Computed values

compound; space group; case; theory; remark; result
CoPdSi; P4/nmm, #129; -; TPSS; -; mean density of states in a window of roughly ±0.2 eV centred on EF 0.724 states/eV per atom
D022 VAl₃; -; -; r2SCAN; -; volume 14.4 Å^3/atom
Pb2Sn6Se7S; Cm; +2% biaxial strain in the (010) plane; r2SCAN+rVV10; -; volume 27.8 Å^3/atom
SrSiCl₆; Fm3̄m, #225; -; PBEsol; -; electron effective mass 0.47 m0
RuRhNiAg; Cmm2, #35; -; PET-OMat-S (machine-learned potential); -; volume 14.3 Å^3/atom
C5H13N3O3; P-1; -2% biaxial strain in the (001) plane; r2SCAN+D3(BJ); doubtful; hole effective mass mh* harmonically averaged over directions 7.079 m0
RuNi₃Co₂; P3m1, #156; -; PET-OMat-S (machine-learned potential); -; bulk modulus B 199 GPa
Fe₃CoPdCu; P3m1, #156; -; PBEsol; -; volume 11.8 Å^3/atom
FeSbO₄; I4₁md, #109; -; PBEsol; -; volume 11.0 Å^3/atom
CIN; R3m; at 4 GPa; r2SCAN+D3(BJ)-ATM+SOC; doubtful; hole effective mass mh* harmonically averaged over directions 1.023 m0
C₁₈H₁₂N₄; P1̄, #2; -1.5% equibiaxial strain in (001); HSE06+D3; -; calculated electronic band gap 2.30 eV
Pb2Cd2ZnSe5; Cm; -; r2SCAN; -; electron effective mass 0.95 m0
Mn2Pt3Al; P4mm; on the lattice of Mn2Au3Al; mBEEF; -; "mean density of states in a window of roughly ±0.2 eV centred on EF 0.580 states/eV per atom; spin polarisation near the Fermi level -11.88 %; highest spin magnetic moment among all atomic sites 4.124 Bohr magnetons"
Y₂CoPdC; P4/mmm, #123; +2% biaxial strain in (001), no Poisson relaxation; SevenNet-0 (machine-learned potential); -; "E(ε) − E(0) 10.65 meV atom⁻¹; avg. in-plane stress (+ = tension) 4.593 GPa"
PrSCl; P4/nmm; +3.6% shear strain between [110] and [001]; PBEsol+SOC; -; "highest spin magnetic moment among all atomic sites 1.879 Bohr magnetons; max. abs. orbital moment on a single atom 1.471 Bohr magnetons"
ScOI; C2/m, #12; -2% equibiaxial strain in (100); LDA; -; electron effective mass 1.54 m0